| compound | space group | theory | remark | result |
|---|---|---|---|---|
| BeNi | Pm-3m, No. 221 | PBEsol | - | K_0 197 GPa |
| In2GaP3 | I-4m2, No. 119 | PBEsol | - | C33 105.9 GPa; C44 48.12 GPa; isotropic Poisson ratio (VRH) 0.279; empirically predicted hardness H_V 5.595 GPa; v_L (polycrystal) 5.120 km/s; v_t (polycrystal) 2.834 km/s |
| Al2PSb | P3m1 | PBEsol | doubtful: the gap is so narrow that the bands may be inverted | effective mass of electrons 0.16 m_e |
| A15 Cr3Ge | - | PBEsol | - | K_0 255 GPa |